Relaxed structures from a DFT study of Co substituting for Si at the Σ5 (310)[001] symmetric tilt grain boundary in fluorite NiSi2

They can include metastable forms and reference structures, such as a clean host or a free molecule. Learned potentials proposed many of the starting structures, and made any amorphous part.

A periodic cell (CoNi56Si111, net moment 1.8 μB), relaxed in r2SCAN with the first 26 atoms held:
168
Lattice="5.3861 8.5162 0 -5.3861 8.5162 0 0 0 24.5604" pbc="T T T"
Ni -2.555 5.174 0.981
Ni 2.831 5.174 0.981
Si -3.897 9 1.099
Si 1.489 9.001 1.099
Si -1.43 9.138 1.162
Si 3.956 9.138 1.162
Ni 0.074 2.162 1.95
Ni 0.074 10.678 1.95
Ni -0.148 6.167 22.592
Ni -0.148 14.683 22.592
Si -3.992 10.443 22.722
Si 1.394 10.443 22.722
Si -1.388 10.543 22.737
Si 3.998 10.544 22.737
Si -1.474 4.523 23.595
Si -1.474 13.039 23.595
Si 1.407 4.787 23.678
Ni -2.56 8.873 23.684
Ni 2.826 8.874 23.684
Si 1.407 13.303 23.678
Ni -4.142 7.049 24.383
Si -1.248 7.027 24.362
Ni 1.244 7.049 24.383
Si 4.138 7.027 24.362
Si 0.133 2.947 24.469
Si 0.133 11.463 24.469
Si -3.952 6.648 2.032
Si 1.438 6.647 2.028
Si -1.295 6.663 2.139
Si 4.09 6.663 2.142
Si -1.29 3.992 2.634
Si 1.472 3.997 2.636
Si -1.289 12.514 2.64
Si 1.464 12.516 2.642
Ni -2.603 8.315 3.022
Ni 2.777 8.312 3.019
Ni 0.095 5.712 3.641
Si -3.964 10.029 3.68
Si -1.247 10.026 3.72
Si 1.415 10.018 3.69
Si 4.134 10.026 3.706
Ni 0.084 14.24 3.66
Ni -2.609 11.735 4.507
Ni 2.77 11.724 4.499
Si -3.978 7.421 4.584
Si -1.222 7.435 4.616
Si 1.408 7.415 4.586
Si 4.141 7.441 4.632
Si -1.266 4.874 5.309
Si 1.433 4.883 5.335
Si 1.442 13.399 5.328
Ni 0.101 0.643 5.403
Ni 0.106 9.141 5.428
Si -1.275 13.412 5.354
Si -1.286 2.317 6.214
Si 1.456 2.329 6.212
Ni -2.589 6.558 6.243
Si 1.453 10.844 6.217
Si -1.255 10.854 6.203
Ni 2.755 6.569 6.276
Ni 0.062 4.026 7
Ni 0.093 12.556 6.997
Si -3.915 8.294 7.057
Si -1.249 8.27 7.107
Si 1.424 8.274 7.129
Si 4.113 8.293 7.088
Si -1.275 5.689 7.939
Si 1.395 5.701 7.927
Ni -2.553 9.969 7.907
Ni 2.787 9.961 7.934
Si 1.423 14.224 7.897
Si -1.257 14.248 7.999
Ni 0.129 15.971 8.638
Si 1.42 3.133 8.68
Si -1.271 3.161 8.73
Si -1.241 11.706 8.709
Si 1.431 11.688 8.707
Ni 0.044 7.404 8.788
Ni 2.724 4.767 9.538
Ni -2.644 4.836 9.583
Si -3.946 9.1 9.567
Si 1.416 9.109 9.621
Si 4.081 8.99 9.838
Si -1.306 9.139 9.802
Ni 0.12 2.322 10.304
Ni 0.127 10.902 10.329
Si 1.479 6.501 10.448
Si -1.406 6.591 10.444
Si 1.247 15.056 10.437
Co 4.111 6.598 10.494
Si 1.454 3.979 11.297
Si -1.4 3.715 11.415
Ni -2.825 8.146 11.392
Si -1.441 12.332 11.367
Si 1.496 12.517 11.372
Ni 2.483 8.226 11.465
Ni 4.216 9.932 12.125
Si -4.084 10.011 12.052
Ni -1.286 10.01 12.094
Si 1.179 10.022 12.108
Si -0.104 5.585 12.166
Si -0.109 14.08 12.19
Si 3.907 7.956 13.327
Ni 2.607 11.829 13.294
Ni -2.845 11.851 13.255
Si -3.956 7.865 13.419
Si -1.482 8.034 13.358
Si 1.415 7.897 13.466
Ni -0.078 6.341 14.229
Si 3.977 10.331 14.316
Si -1.433 10.386 14.306
Ni -0.054 14.835 14.253
Si -4.109 10.351 14.402
Si 1.326 10.353 14.44
Si -1.457 4.501 14.927
Si 1.292 4.509 14.91
Si -1.464 13.016 14.908
Si 1.316 13.018 14.923
Ni -2.784 8.707 15.284
Ni 2.627 8.681 15.303
Ni -0.077 2.782 15.943
Ni -0.076 11.292 15.933
Si -4.131 7 16.006
Si -1.415 7.004 15.964
Si 1.252 6.989 15.991
Si 3.992 6.99 15.974
Ni -2.764 5.298 16.796
Ni 2.617 5.289 16.781
Si -4.133 9.585 16.904
Si -1.406 9.599 16.855
Si 1.257 9.58 16.906
Si 3.985 9.6 16.866
Si -1.424 3.631 17.605
Si 1.28 3.623 17.605
Si -1.422 12.144 17.599
Si 1.276 12.147 17.604
Ni -0.095 7.883 17.706
Ni -0.091 16.405 17.723
Si -1.45 6.189 18.495
Si 1.282 6.189 18.483
Ni -2.752 10.461 18.545
Ni 2.629 10.466 18.546
Si -1.455 14.706 18.488
Si 1.285 14.708 18.491
Ni -0.073 4.489 19.278
Ni -0.078 13.009 19.275
Si -4.117 8.76 19.392
Si -1.416 8.758 19.392
Si 1.265 8.759 19.385
Si 3.968 8.762 19.397
Si -1.399 2.821 20.195
Si 1.275 2.828 20.192
Ni -2.798 7.077 20.209
Ni 2.583 7.077 20.204
Si -1.399 11.337 20.194
Si 1.271 11.348 20.192
Si -1.436 5.358 20.968
Si 1.25 5.351 20.995
Si -1.439 13.876 20.966
Si 1.249 13.868 20.995
Ni -0.038 1.126 21.056
Ni -0.038 9.642 21.052
Ni -2.77 12.216 21.838
Ni 2.614 12.218 21.838
Si -1.415 7.944 21.877
Si 3.969 7.943 21.876
Si -4.075 7.906 22.084
Si 1.31 7.906 22.083

A periodic cell (CoNi56Si111, net moment 1.7 μB), relaxed in r2SCAN with the first 26 atoms held:
168
Lattice="5.3861 8.5162 0 -5.3861 8.5162 0 0 0 24.5604" pbc="T T T"
Ni -2.555 5.174 0.981
Ni 2.831 5.174 0.981
Si -3.897 9 1.099
Si 1.489 9.001 1.099
Si -1.43 9.138 1.162
Si 3.956 9.138 1.162
Ni 0.074 2.162 1.95
Ni 0.074 10.678 1.95
Ni -0.148 6.167 22.592
Ni -0.148 14.683 22.592
Si -3.992 10.443 22.722
Si 1.394 10.443 22.722
Si -1.388 10.543 22.737
Si 3.998 10.544 22.737
Si -1.474 4.523 23.595
Si -1.474 13.039 23.595
Si 1.407 4.787 23.678
Ni -2.56 8.873 23.684
Ni 2.826 8.874 23.684
Si 1.407 13.303 23.678
Ni -4.142 7.049 24.383
Si -1.248 7.027 24.362
Ni 1.244 7.049 24.383
Si 4.138 7.027 24.362
Si 0.133 2.947 24.469
Si 0.133 11.463 24.469
Si -3.949 6.646 2.033
Si 1.444 6.65 2.023
Si -1.302 6.672 2.133
Si 4.098 6.654 2.137
Si -1.293 3.986 2.628
Si 1.476 3.988 2.649
Si -1.291 12.503 2.642
Si 1.462 12.51 2.63
Ni -2.611 8.32 3.021
Ni 2.797 8.3 3.017
Ni 0.09 5.719 3.616
Si -3.971 10.027 3.727
Si -1.238 10.012 3.726
Si 1.419 9.996 3.672
Si 4.146 10.013 3.721
Ni 0.089 14.231 3.651
Ni -2.6 11.715 4.518
Ni 2.751 11.705 4.468
Si -3.987 7.427 4.585
Si -1.233 7.426 4.613
Si 1.431 7.386 4.578
Si 4.157 7.434 4.634
Si -1.301 4.878 5.261
Si 1.436 4.873 5.306
Si -1.261 13.382 5.333
Si 1.436 13.375 5.314
Ni 0.104 0.634 5.443
Ni 0.137 9.104 5.412
Si -1.286 2.324 6.189
Ni -2.633 6.548 6.231
Si -1.244 10.81 6.202
Si 1.466 10.816 6.207
Si 1.476 2.353 6.341
Ni 2.783 6.538 6.269
Ni 0 4.074 6.888
Ni 0.098 12.526 6.997
Si -1.205 8.199 7.089
Si 1.453 8.23 7.12
Si -3.929 8.272 7.1
Si 4.14 8.263 7.113
Si 1.442 5.549 7.936
Si -1.258 5.691 7.896
Ni -2.455 9.839 7.902
Ni 2.818 9.947 7.923
Si -1.221 14.208 7.919
Si 1.423 14.21 7.908
Si -1.141 3.17 8.68
Co 1.481 3.157 8.659
Si -1.315 11.669 8.705
Si 1.466 11.67 8.685
Ni 0.1 7.346 8.775
Ni 0.09 15.936 8.771
Ni -2.584 4.815 9.55
Si -3.922 9.182 9.548
Ni 2.9 4.888 9.617
Si 1.434 9.077 9.59
Si -1.256 9.101 9.798
Si 4.086 9.122 9.798
Ni 0.168 10.867 10.305
Ni 0.099 2.312 10.359
Si -3.958 6.513 10.442
Si -1.354 6.582 10.441
Si 1.442 6.482 10.453
Si 4.055 6.631 10.458
Si 1.504 3.967 11.213
Si 1.493 12.524 11.29
Si -1.394 3.742 11.394
Ni -2.79 8.177 11.395
Ni 2.583 8.168 11.414
Si -1.359 12.258 11.405
Si -4.121 10.009 12.075
Ni -1.191 9.987 12.111
Si 1.305 10.031 12.065
Ni 4.13 9.994 12.143
Si -0.071 5.549 12.178
Si -0.079 14.102 12.198
Ni -2.822 11.857 13.229
Ni 2.559 11.876 13.264
Si -3.936 7.897 13.428
Si 1.432 7.902 13.43
Si -1.469 8.034 13.374
Si 3.907 8.037 13.387
Ni -0.058 6.349 14.225
Ni -0.058 14.881 14.24
Si -1.429 10.395 14.305
Si 3.949 10.402 14.326
Si -4.08 10.379 14.412
Si 1.286 10.377 14.409
Si -1.462 4.527 14.916
Si 1.305 4.524 14.901
Si -1.466 13.042 14.907
Si 1.298 13.048 14.915
Ni -2.769 8.727 15.298
Ni 2.602 8.729 15.301
Ni -0.073 2.803 15.935
Ni -0.085 11.322 15.933
Si -4.128 7.024 16
Si -1.404 7.021 15.962
Si 1.251 7.016 15.994
Si 3.977 7.027 15.968
Ni -2.766 5.316 16.783
Ni 2.619 5.315 16.779
Si -4.136 9.603 16.902
Si -1.401 9.623 16.864
Si 1.243 9.606 16.904
Si 3.983 9.623 16.862
Si -1.425 3.648 17.601
Si 1.28 3.645 17.603
Si -1.429 12.165 17.602
Si 1.277 12.163 17.599
Ni -0.097 7.901 17.713
Ni -0.095 16.421 17.714
Si -1.453 6.204 18.491
Si 1.28 6.205 18.482
Ni -2.757 10.479 18.545
Ni 2.629 10.48 18.542
Si -1.453 14.72 18.488
Si 1.28 14.722 18.484
Ni -0.076 4.504 19.275
Ni -0.076 13.02 19.274
Si -4.119 8.772 19.387
Si -1.422 8.771 19.393
Si 1.268 8.771 19.385
Si 3.964 8.773 19.394
Si -1.399 2.83 20.194
Si 1.269 2.838 20.192
Ni -2.803 7.086 20.206
Ni 2.584 7.086 20.204
Si -1.397 11.346 20.194
Si 1.27 11.355 20.191
Si -1.441 5.367 20.967
Si 1.251 5.358 20.994
Si -1.44 13.882 20.966
Si 1.25 13.874 20.994
Ni -0.04 1.132 21.053
Ni -0.039 9.647 21.052
Ni -2.772 12.221 21.837
Ni 2.614 12.221 21.838
Si -1.415 7.946 21.876
Si 3.971 7.947 21.877
Si -4.078 7.91 22.084
Si 1.308 7.909 22.083

A periodic cell (CoNi56Si111), relaxed in r2SCAN with the first 26 atoms held:
168
Lattice="5.3861 8.5162 0 -5.3861 8.5162 0 0 0 24.5604" pbc="T T T"
Ni -2.555 5.174 0.981
Ni 2.831 5.174 0.981
Si -3.897 9 1.099
Si 1.489 9.001 1.099
Si -1.43 9.138 1.162
Si 3.956 9.138 1.162
Ni 0.074 2.162 1.95
Ni 0.074 10.678 1.95
Ni -0.148 6.167 22.592
Ni -0.148 14.683 22.592
Si -3.992 10.443 22.722
Si 1.394 10.443 22.722
Si -1.388 10.543 22.737
Si 3.998 10.544 22.737
Si -1.474 4.523 23.595
Si -1.474 13.039 23.595
Si 1.407 4.787 23.678
Ni -2.56 8.873 23.684
Ni 2.826 8.874 23.684
Si 1.407 13.303 23.678
Ni -4.142 7.049 24.383
Si -1.248 7.027 24.362
Ni 1.244 7.049 24.383
Si 4.138 7.027 24.362
Si 0.133 2.947 24.469
Si 0.133 11.463 24.469
Si -3.945 6.644 2.031
Si 1.444 6.65 2.036
Si -1.281 6.651 2.143
Si 4.1 6.657 2.144
Si -1.278 3.993 2.635
Si 1.476 3.994 2.641
Si -1.285 12.507 2.635
Si 1.484 12.509 2.641
Ni -2.594 8.307 3.017
Ni 2.792 8.311 3.029
Ni 0.109 5.707 3.657
Si -3.961 10.013 3.689
Si -1.236 10.014 3.717
Si 1.432 10.024 3.693
Si 4.158 10.017 3.728
Ni 0.102 14.226 3.658
Ni -2.603 11.718 4.491
Ni 2.812 11.732 4.508
Si -3.961 7.413 4.581
Si -1.214 7.432 4.619
Si 1.429 7.404 4.601
Si 4.164 7.428 4.632
Si -1.262 13.38 5.322
Si 1.461 13.388 5.334
Ni 0.128 0.619 5.44
Si -1.226 4.877 5.353
Si 1.461 4.878 5.358
Ni 0.117 9.133 5.428
Si -1.228 2.339 6.231
Si -1.266 10.827 6.208
Si 1.488 10.823 6.204
Si -3.906 10.852 6.225
Ni 2.793 6.549 6.28
Ni -2.583 6.572 6.255
Ni 0.142 4.028 7.031
Ni 0.094 12.504 6.985
Si -3.904 8.285 7.106
Si -1.245 8.289 7.116
Si 1.455 8.258 7.127
Si 4.144 8.266 7.1
Si -1.197 5.693 7.938
Ni -2.573 9.997 7.945
Ni 2.837 9.96 7.902
Si -1.232 14.184 7.926
Si 1.413 14.194 7.856
Si 1.473 5.725 8.072
Ni 0.055 7.43 8.749
Si 1.468 11.633 8.694
Ni 0.114 15.902 8.728
Si -1.206 3.184 8.771
Si 1.468 3.222 8.801
Si -1.161 11.642 8.773
Ni -2.648 4.84 9.46
Ni 2.936 4.787 9.649
Si 1.539 8.978 9.628
Si -3.947 9.096 9.589
Si 4.146 9.122 9.698
Si -1.246 9.091 9.759
Ni 0.134 2.293 10.383
Si -3.905 6.504 10.42
Si -1.334 6.529 10.419
Si 4.115 6.642 10.352
Ni 0.251 10.763 10.37
Ni -2.746 8.174 11.344
Si 1.733 12.257 11.275
Si 1.605 4.307 11.425
Ni 2.845 8.23 11.38
Si -1.224 12.211 11.403
Si -1.321 3.167 11.912
Si -3.607 10.335 11.876
Ni -1.291 9.988 12.102
Si -0.356 5.321 12.177
Si 0.994 9.54 12.153
Co 3.496 5.734 12.256
Si 0.414 13.961 12.271
Ni -0.282 1.109 12.622
Si 1.655 7.25 13.136
Si -4.119 7.938 13.316
Si -1.559 7.99 13.337
Ni -2.74 11.973 13.348
Si 3.962 7.865 13.432
Ni 2.491 12.155 13.5
Ni -0.136 6.299 14.2
Si 1.168 1.909 14.291
Si -1.46 10.374 14.328
Si 1.304 10.429 14.314
Si 3.873 10.487 14.285
Ni -0.075 14.745 14.286
Si 1.229 4.496 14.941
Si -1.466 4.557 15.049
Si -1.482 13.009 14.978
Si 1.202 13.023 15.115
Ni -2.874 8.735 15.215
Ni 2.599 8.701 15.183
Si -1.459 7.048 15.931
Si 1.2 7.045 15.927
Ni -0.13 2.803 15.968
Si -4.165 7.027 15.986
Si 3.955 7.037 15.959
Ni -0.102 11.246 15.963
Ni -2.802 5.348 16.844
Ni 2.576 5.334 16.75
Si -1.471 9.588 16.829
Si 1.245 9.555 16.83
Si 3.94 9.597 16.814
Si -4.183 9.614 16.86
Si 1.246 3.648 17.605
Si -1.46 3.654 17.634
Si 1.249 12.142 17.616
Si -1.462 12.159 17.594
Ni -0.135 7.893 17.678
Ni -0.123 16.412 17.697
Si -1.47 6.213 18.515
Si 1.25 6.21 18.467
Si 3.903 6.2 18.478
Ni -2.788 10.476 18.523
Ni 2.606 10.459 18.511
Si 1.249 14.74 18.516
Ni -0.091 4.505 19.287
Ni -0.107 13.016 19.269
Si -4.143 8.771 19.369
Si -1.436 8.778 19.38
Si 1.238 8.766 19.354
Si 3.949 8.773 19.383
Si -1.415 2.818 20.181
Si 1.256 2.837 20.192
Ni -2.816 7.104 20.22
Ni 2.564 7.088 20.191
Si -1.42 11.335 20.186
Si 1.253 11.345 20.181
Ni -0.05 1.127 21.048
Si -1.452 5.374 20.973
Si 1.242 5.357 20.993
Ni -0.048 9.642 21.046
Si -1.455 13.886 20.967
Si 1.237 13.874 20.988
Ni -2.778 12.218 21.836
Ni 2.606 12.219 21.825
Si -1.421 7.948 21.879
Si 3.96 7.943 21.869
Si -4.083 7.916 22.09
Si 1.303 7.912 22.08

A periodic cell (CoNi56Si111), relaxed in r2SCAN with the first 26 atoms held:
168
Lattice="5.3861 8.5162 0 -5.3861 8.5162 0 0 0 24.5604" pbc="T T T"
Ni -2.555 5.174 0.981
Ni 2.831 5.174 0.981
Si -3.897 9 1.099
Si 1.489 9.001 1.099
Si -1.43 9.138 1.162
Si 3.956 9.138 1.162
Ni 0.074 2.162 1.95
Ni 0.074 10.678 1.95
Ni -0.148 6.167 22.592
Ni -0.148 14.683 22.592
Si -3.992 10.443 22.722
Si 1.394 10.443 22.722
Si -1.388 10.543 22.737
Si 3.998 10.544 22.737
Si -1.474 4.523 23.595
Si -1.474 13.039 23.595
Si 1.407 4.787 23.678
Ni -2.56 8.873 23.684
Ni 2.826 8.874 23.684
Si 1.407 13.303 23.678
Ni -4.142 7.049 24.383
Si -1.248 7.027 24.362
Ni 1.244 7.049 24.383
Si 4.138 7.027 24.362
Si 0.133 2.947 24.469
Si 0.133 11.463 24.469
Si -3.943 6.651 2.033
Si 1.441 6.651 2.032
Si -1.293 6.662 2.144
Si 4.097 6.66 2.143
Si -1.282 3.994 2.63
Si 1.478 3.998 2.646
Si -1.284 12.515 2.638
Si 1.479 12.517 2.639
Ni -2.601 8.317 3.027
Ni 2.787 8.319 3.018
Ni 0.096 5.713 3.652
Si -3.959 10.034 3.698
Si -1.239 10.027 3.723
Si 1.427 10.027 3.69
Si 4.151 10.027 3.721
Ni 0.103 14.242 3.662
Ni -2.593 11.74 4.527
Ni 2.794 11.737 4.499
Si -3.963 7.427 4.599
Si -1.22 7.439 4.625
Si 1.419 7.417 4.581
Si 4.164 7.454 4.62
Si -1.248 4.885 5.344
Si 1.442 4.888 5.345
Si -1.238 13.404 5.345
Si 1.468 13.407 5.335
Ni 0.114 0.647 5.437
Ni 0.116 9.142 5.429
Si -1.253 2.351 6.221
Si 1.48 10.845 6.207
Si -1.237 10.857 6.219
Si 1.466 2.356 6.253
Ni -2.582 6.576 6.281
Ni 2.786 6.578 6.257
Ni 0.086 4.047 7.041
Ni 0.149 12.545 7.033
Si -3.908 8.308 7.088
Si -1.241 8.299 7.115
Si 1.457 8.286 7.109
Si 4.141 8.291 7.102
Si 1.43 5.72 7.937
Ni -2.558 9.996 7.923
Ni 2.816 9.985 7.917
Si -1.222 14.216 7.886
Si -1.237 5.722 7.975
Si 1.488 14.212 7.951
Si -1.24 11.715 8.741
Ni 0.122 15.916 8.706
Si -1.212 3.17 8.799
Si 1.454 3.197 8.8
Ni 0.091 7.438 8.764
Si 1.503 11.706 8.762
Ni 2.823 4.899 9.531
Si -3.921 9.088 9.583
Si 1.463 9.12 9.602
Ni -2.529 4.859 9.68
Si -1.271 9.128 9.746
Si 4.125 9.132 9.738
Ni 0.12 2.254 10.35
Si 4.118 6.683 10.315
Ni 0.149 10.883 10.339
Si -3.978 6.534 10.482
Si 1.375 6.506 10.486
Si -1.173 6.53 10.574
Si -1.525 12.236 11.345
Ni -2.686 8.128 11.359
Ni 2.675 8.245 11.354
Si 1.538 12.457 11.372
Si -1.109 3.839 11.529
Si -3.66 10.329 11.842
Co 2.992 5.758 11.986
Si 1.116 9.913 12.124
Ni -1.324 10.06 12.1
Si -0.03 14.061 12.205
Ni -0.351 0.975 12.546
Si 0.796 5.08 12.532
Si 1.474 7.7 13.334
Si -4.108 7.923 13.283
Si -1.522 8.012 13.336
Ni 2.691 11.911 13.264
Si 3.88 7.759 13.41
Ni -2.898 12.051 13.359
Ni -0.105 6.351 14.25
Si 1.123 1.863 14.251
Si -1.495 10.438 14.303
Si 3.943 10.351 14.31
Ni -0.032 14.725 14.296
Si 1.367 10.402 14.391
Si -1.466 4.528 14.912
Si 1.323 12.97 14.938
Si 1.203 4.517 15.045
Si -1.455 12.974 15.005
Ni 2.605 8.649 15.24
Ni -2.873 8.759 15.197
Si -1.471 7.054 15.931
Ni -0.064 11.236 15.94
Ni -0.116 2.803 15.964
Si -4.136 7.023 15.979
Si 1.208 7.012 16.004
Si 3.989 6.984 15.965
Ni -2.778 5.317 16.782
Ni 2.6 5.306 16.792
Si -1.451 9.582 16.812
Si 3.961 9.594 16.827
Si 1.242 9.54 16.871
Si -4.169 9.608 16.858
Si -1.452 3.645 17.619
Si 1.259 3.621 17.627
Si -1.427 12.138 17.588
Si 1.27 12.145 17.589
Ni -0.142 7.884 17.708
Ni -0.106 16.411 17.7
Si -1.47 6.186 18.496
Si 1.255 6.199 18.487
Ni -2.765 10.459 18.52
Ni 2.614 10.454 18.515
Si -1.462 14.713 18.496
Si 1.268 14.716 18.48
Ni -0.086 4.489 19.289
Ni -0.086 13.007 19.264
Si -4.128 8.763 19.372
Si -1.435 8.765 19.392
Si 1.241 8.764 19.372
Si 3.96 8.763 19.386
Si -1.411 2.811 20.184
Si 1.268 2.825 20.19
Ni -2.816 7.08 20.206
Ni 2.569 7.085 20.198
Si -1.406 11.331 20.185
Si 1.263 11.34 20.18
Ni -0.042 1.123 21.049
Si -1.447 5.363 20.971
Si 1.244 5.351 20.996
Si -1.444 13.88 20.963
Si 1.241 13.865 20.99
Ni -0.045 9.642 21.054
Ni -2.771 12.216 21.831
Ni 2.61 12.213 21.828
Si -1.421 7.942 21.874
Si 3.964 7.944 21.873
Si -4.081 7.908 22.084
Si 1.304 7.909 22.084

A periodic cell (CoNi56Si111, net moment 1.3 μB), relaxed in r2SCAN with the first 26 atoms held:
168
Lattice="5.3861 8.5162 0 -5.3861 8.5162 0 0 0 24.5604" pbc="T T T"
Ni -2.555 5.174 0.981
Ni 2.831 5.174 0.981
Si -3.897 9 1.099
Si 1.489 9.001 1.099
Si -1.43 9.138 1.162
Si 3.956 9.138 1.162
Ni 0.074 2.162 1.95
Ni 0.074 10.678 1.95
Ni -0.148 6.167 22.592
Ni -0.148 14.683 22.592
Si -3.992 10.443 22.722
Si 1.394 10.443 22.722
Si -1.388 10.543 22.737
Si 3.998 10.544 22.737
Si -1.474 4.523 23.595
Si -1.474 13.039 23.595
Si 1.407 4.787 23.678
Ni -2.56 8.873 23.684
Ni 2.826 8.874 23.684
Si 1.407 13.303 23.678
Ni -4.142 7.049 24.383
Si -1.248 7.027 24.362
Ni 1.244 7.049 24.383
Si 4.138 7.027 24.362
Si 0.133 2.947 24.469
Si 0.133 11.463 24.469
Si -3.948 6.647 2.033
Si 1.436 6.646 2.03
Si -1.296 6.66 2.141
Si 4.094 6.658 2.141
Si -1.291 3.988 2.633
Si 1.473 3.994 2.641
Si -1.291 12.505 2.632
Si 1.473 12.509 2.641
Ni -2.603 8.309 3.026
Ni 2.782 8.309 3.023
Ni 0.088 5.716 3.652
Si -3.972 10.01 3.694
Si -1.238 10.012 3.722
Si 1.414 10.011 3.693
Si 4.147 10.012 3.722
Ni 0.092 14.231 3.658
Ni -2.604 11.717 4.504
Ni 2.779 11.716 4.508
Si -3.972 7.411 4.595
Si -1.239 7.428 4.633
Si 1.412 7.409 4.589
Si 4.148 7.429 4.63
Si -1.266 4.871 5.326
Si 1.438 4.866 5.321
Si -1.263 13.384 5.329
Si 1.442 13.386 5.329
Ni 0.104 0.61 5.445
Ni 0.106 9.125 5.447
Si -1.271 2.306 6.214
Si -3.917 10.824 6.214
Si -1.269 10.826 6.211
Si 1.467 10.823 6.22
Ni 2.769 6.547 6.267
Ni -2.614 6.553 6.28
Ni 0.091 4.011 6.999
Ni 0.094 12.524 7.009
Si 1.433 8.25 7.128
Si -3.953 8.263 7.136
Si -1.25 8.258 7.131
Si 4.133 8.251 7.12
Si -1.251 5.669 7.923
Si 1.414 5.68 7.922
Ni -2.573 9.945 7.935
Ni 2.81 9.93 7.938
Si -1.25 14.194 7.914
Si 1.415 14.197 7.928
Si -1.223 3.126 8.713
Si 1.46 3.149 8.692
Si 1.448 11.646 8.703
Si -1.249 11.674 8.726
Ni 0.064 7.372 8.801
Ni 0.055 15.89 8.794
Ni -2.592 4.776 9.565
Ni 2.791 4.822 9.564
Si -3.943 9.078 9.646
Si 1.431 9.091 9.625
Si -1.304 9.113 9.808
Si 4.114 9.129 9.822
Ni 0.181 2.327 10.313
Ni 0.138 10.867 10.327
Si -1.397 6.558 10.434
Si -3.982 6.469 10.462
Si 1.452 6.508 10.473
Si 4.016 6.591 10.466
Si -1.388 3.731 11.347
Si 1.464 3.972 11.31
Si 1.485 12.485 11.327
Ni -2.785 8.11 11.385
Ni 2.623 8.214 11.425
Si -1.415 12.252 11.418
Ni -1.287 9.995 12.113
Si 1.14 9.963 12.124
Si -0.064 5.715 12.155
Ni 4.299 10.03 12.201
Si -0.105 14.076 12.205
Si -4.066 10.061 12.262
Ni -2.841 11.881 13.243
Ni 2.607 11.892 13.263
Co -0.112 3.751 13.38
Si -3.963 7.947 13.441
Si -1.499 8.034 13.377
Si 3.94 8.057 13.406
Si 1.468 7.893 13.462
Ni -0.052 6.37 14.245
Ni -0.069 14.862 14.237
Si -1.517 10.403 14.323
Si 1.351 10.405 14.427
Si 3.968 10.392 14.373
Si -1.471 13.023 14.909
Si 1.305 13.062 14.904
Si 1.37 4.476 14.992
Si -1.519 4.583 14.999
Ni -2.748 8.699 15.276
Ni 2.611 8.72 15.314
Ni -0.066 11.328 15.909
Ni -0.119 2.866 15.959
Si -1.406 7.032 15.97
Si 1.256 7.008 15.999
Si 3.992 7.036 15.974
Si -4.144 7.073 15.989
Ni -2.794 5.348 16.806
Ni 2.637 5.33 16.796
Si -1.417 9.63 16.83
Si 4.008 9.649 16.85
Si -4.14 9.651 16.775
Si 1.24 9.608 16.899
Si 1.274 3.646 17.586
Si -1.438 3.668 17.614
Si -1.417 12.167 17.585
Si 1.273 12.17 17.596
Ni -0.095 7.903 17.711
Ni -0.099 16.445 17.712
Si -1.456 6.213 18.494
Si 1.284 6.205 18.487
Ni -2.751 10.495 18.522
Ni 2.623 10.488 18.539
Si -1.441 14.739 18.496
Si 1.261 14.749 18.493
Ni -0.075 4.513 19.282
Si -4.112 8.798 19.342
Ni -0.079 13.023 19.273
Si -1.427 8.784 19.381
Si 1.269 8.775 19.382
Si 3.962 8.782 19.392
Si -1.397 2.833 20.189
Si 1.273 2.839 20.18
Ni -2.807 7.1 20.203
Ni 2.585 7.089 20.208
Si -1.4 11.348 20.187
Si 1.264 11.358 20.189
Ni -0.033 1.133 21.044
Si -1.445 5.375 20.967
Si 1.252 5.359 20.997
Ni -0.042 9.647 21.049
Si -1.443 13.882 20.967
Si 1.252 13.88 20.991
Ni -2.772 12.218 21.837
Ni 2.614 12.222 21.834
Si -1.416 7.948 21.874
Si 3.975 7.951 21.874
Si -4.079 7.914 22.08
Si 1.307 7.91 22.081
